Simulation summary

Task: estimate the r2SCAN result for BiGeTe$_3$ (R$\bar{3}$, no. 148).
Answer: ρ$_{calc}$ 6.19 g/cm³, E$_{compound}$ − E$_{competing}$ phases -38 meV per atom and cohesive energy 2.79 eV per atom

Q: What does vdW-DF3-opt2 give for AsNa$_2$SSe$_2$ (C2/m, no. 12)?
A: The ρ$_{calc}$ is 3.33 g/cm³ and the E$_{compound}$ − E$_{competing}$ phases is 56 meV per atom.

Task: estimate the r2SCAN result for Bi$_4$Cu$_3$O$_{32}$RbW$_8$ (P$\bar{1}$, no. 2).
Answer: ρ$_{calc}$ 7.79 g/cm³, E$_{compound}$ − E$_{competing}$ phases 64 meV per atom and cohesive energy 5.59 eV per atom

Q: What does r2SCAN give for Zr3MoN6 (Cmc21)?
A: The ρ$_{calc}$ is 6.06 g/cm³, the E$_{compound}$ − E$_{competing}$ phases is 19 meV per atom and the cohesive energy is 6.52 eV per atom.

Q: What does r2SCAN give for N$_4$O$_2$Zr$_9$ (P$\bar{3}$c1, no. 165)?
A: The ρ$_{calc}$ is 6.97 g/cm³, the E$_{compound}$ − E$_{competing}$ phases is 29 meV per atom, the cohesive energy is 6.90 eV per atom and the D(E$_F$) is 0.37 per eV per atom.

Task: estimate the B3LYP result for Ba$_7$KO$_{32}$W$_8$ (P1, no. 1).
Answer: ρ$_{calc}$ 5.86 g/cm³ and E$_{compound}$ − E$_{competing}$ phases 35 meV per atom

Q: What does r2SCAN give for MnO$_9$Sr$_3$Ti$_2$ (P$\bar{3}$m1, no. 164)?
A: The ρ$_{calc}$ is 5.34 g/cm³, the E$_{compound}$ − E$_{competing}$ phases is -1 meV per atom and the cohesive energy is 6.09 eV per atom.

Task: estimate the r2SCAN result for BeHfSi (P6$_3$/mmc, no. 194).
Answer: ρ$_{calc}$ 8.52 g/cm³, E$_{compound}$ − E$_{competing}$ phases -89 meV per atom, cohesive energy 5.63 eV per atom and D(E$_F$) 0.12 per eV per atom

Q: What does PBEsol give for MAX-phase GaNV$_2$?
A: The ρ$_{calc}$ is 6.77 g/cm³, the E$_{compound}$ − E$_{competing}$ phases is -24 meV per atom and the D(E$_F$) is 0.74 per eV per atom.

Q: What does r2SCAN give for silicon monotelluride (SiTe) (Cmc2$_1$, no. 36)?
A: The ρ$_{calc}$ is 4.31 g/cm³, the E$_{compound}$ − E$_{competing}$ phases is 75 meV per atom and the cohesive energy is 3.50 eV per atom.

Task: estimate the r2SCAN result for AlVZn$_2$ (P4/mmm, no. 123).
Answer: ρ$_{calc}$ 6.24 g/cm³, E$_{compound}$ − E$_{competing}$ phases -16 meV per atom, cohesive energy 3.00 eV per atom and D(E$_F$) 0.26 per eV per atom

Q: What does r2SCAN give for Mg17HgAl11 (Cm)?
A: The ρ$_{calc}$ is 2.63 g/cm³, the E$_{compound}$ − E$_{competing}$ phases is 9 meV per atom, the cohesive energy is 2.41 eV per atom and the D(E$_F$) is 0.30 per eV per atom.

Task: estimate the vdW-DF-cx result for zirconium tritelluride (ZrTe$_3$) (P2$_1$/m, no. 11).
Answer: ρ$_{calc}$ 6.96 g/cm³, E$_{compound}$ − E$_{competing}$ phases -32 meV per atom and D(E$_F$) 0.31 per eV per atom
When it is measured, the density is 6970 kg/m³.

Task: estimate the r2SCAN result for AcGeNi$_2$ (Pnma, no. 62).
Answer: ρ$_{calc}$ 9.47 g/cm³, E$_{compound}$ − E$_{competing}$ phases 70 meV per atom, cohesive energy 4.63 eV per atom and D(E$_F$) 0.40 per eV per atom

Q: What does r2SCAN give for MgPdY (P$\bar{6}$2m, no. 189)?
A: The ρ$_{calc}$ is 5.61 g/cm³, the E$_{compound}$ − E$_{competing}$ phases is -18 meV per atom, the cohesive energy is 4.00 eV per atom and the D(E$_F$) is 0.83 per eV per atom.

Task: estimate the r²SCAN+rVV10 result for AsCuIn2S2 (I-4m2).
Answer: ρ$_{calc}$ 5.15 g/cm³, E$_{compound}$ − E$_{competing}$ phases 34 meV per atom and cohesive energy 3.61 eV per atom

Task: estimate the r2SCAN result for Ba$_3$In$_5$Pd$_6$ (Pmmn, no. 59).
Answer: ρ$_{calc}$ 7.41 g/cm³, E$_{compound}$ − E$_{competing}$ phases 84 meV per atom, cohesive energy 3.67 eV per atom and D(E$_F$) 0.50 per eV per atom

Q: What does r2SCAN give for iron orthosilicate olivine?
A: The ρ$_{calc}$ is 4.46 g/cm³ and the cohesive energy is 5.63 eV per atom.
Experimentally, Fe2SiO4 (Pnma) has a density of 4.39 g/cm³ (fayalite (olivine)).

Q: What does r²SCAN+rVV10 give for titanium phosphide (TiP) (P6$_3$/mmc, no. 194)?
A: The ρ$_{calc}$ is 4.26 g/cm³, the E$_{compound}$ − E$_{competing}$ phases is -170 meV per atom, the cohesive energy is 5.57 eV per atom and the D(E$_F$) is 0.38 per eV per atom.
Measurements on it find a density of 4.08 g/cm³ (hexagonal, 298 K).

Q: What does r²SCAN+rVV10 give for PdTe (R-3m)?
A: The ρ$_{calc}$ is 8.58 g/cm³, the E$_{compound}$ − E$_{competing}$ phases is 72 meV per atom, the cohesive energy is 3.78 eV per atom and the D(E$_F$) is 0.49 per eV per atom.
Experiment gives PdTe (P63/mmc) a cohesive energy of 626 kJ/mol (heats of formation). Experiment gives PdTe (kotulskite, nickeline type, P63/mmc) a density of 9.18 g/cm³.

Task: estimate the r2SCAN result for Ta$_5$W$_3$ (R$\bar{3}$m, no. 166) (without spin polarization).
Answer: ρ$_{calc}$ 17.70 g/cm³, cohesive energy 8.03 eV per atom and D(E$_F$) 0.91 per eV per atom

Q: What does r2SCAN give for AgCuI$_2$ (I$\bar{4}$2d, no. 122)?
A: The ρ$_{calc}$ is 5.66 g/cm³, the E$_{compound}$ − E$_{competing}$ phases is 15 meV per atom and the cohesive energy is 2.56 eV per atom.

Q: What does HSE06 give for In3O4 (Fd-3m)?
A: The ρ$_{calc}$ is 6.86 g/cm³ and the E$_{compound}$ − E$_{competing}$ phases is 137 meV per atom.

Task: estimate the r2SCAN result for Ag$_2$CdSe$_4$Si (Pmn2$_1$, no. 31).
Answer: ρ$_{calc}$ 5.44 g/cm³, E$_{compound}$ − E$_{competing}$ phases 3 meV per atom and cohesive energy 3.15 eV per atom

Q: What does r2SCAN give for CuPt$_2$Ti (P4/mmm, no. 123)?
A: The ρ$_{calc}$ is 14.52 g/cm³, the E$_{compound}$ − E$_{competing}$ phases is 142 meV per atom, the cohesive energy is 5.67 eV per atom and the D(E$_F$) is 0.92 per eV per atom.

Q: What does r2SCAN give for CaFe2O4-type NaO$_4$Ti$_2$?
A: The ρ$_{calc}$ is 4.16 g/cm³, the E$_{compound}$ − E$_{competing}$ phases is -22 meV per atom, the cohesive energy is 6.14 eV per atom and the D(E$_F$) is 0.28 per eV per atom.

Task: estimate the r²SCAN+rVV10 result for Ag$_2$MgSr (P6$_3$/mmc, no. 194).
Answer: ρ$_{calc}$ 5.34 g/cm³, E$_{compound}$ − E$_{competing}$ phases 24 meV per atom, cohesive energy 2.73 eV per atom and D(E$_F$) 0.46 per eV per atom

Task: estimate the r2SCAN result for Zr2N (P-3m1).
Answer: ρ$_{calc}$ 6.65 g/cm³, E$_{compound}$ − E$_{competing}$ phases 38 meV per atom, cohesive energy 6.73 eV per atom and D(E$_F$) 0.63 per eV per atom

Task: estimate the r2SCAN result for Ba4CaTi5O15 (P4/mmm).
Answer: ρ$_{calc}$ 5.69 g/cm³, E$_{compound}$ − E$_{competing}$ phases 22 meV per atom and cohesive energy 6.44 eV per atom

Task: estimate the r2SCAN result for Au$_2$Cu$_8$Si (C2/m, no. 12).
Answer: ρ$_{calc}$ 11.07 g/cm³, E$_{compound}$ − E$_{competing}$ phases 32 meV per atom, cohesive energy 3.90 eV per atom and D(E$_F$) 0.31 per eV per atom

Task: estimate the r2SCAN result for Ga$_2$Sb$_2$Y$_5$ (Cmce, no. 64).
Answer: ρ$_{calc}$ 5.69 g/cm³, E$_{compound}$ − E$_{competing}$ phases -24 meV per atom, cohesive energy 4.50 eV per atom and D(E$_F$) 0.33 per eV per atom

Task: estimate the r²SCAN+rVV10 result for orthorhombic polyethylene (CH$_2$).
Answer: ρ$_{calc}$ 1.11 g/cm³, E$_{compound}$ − E$_{competing}$ phases 31 meV per atom and cohesive energy 4.31 eV per atom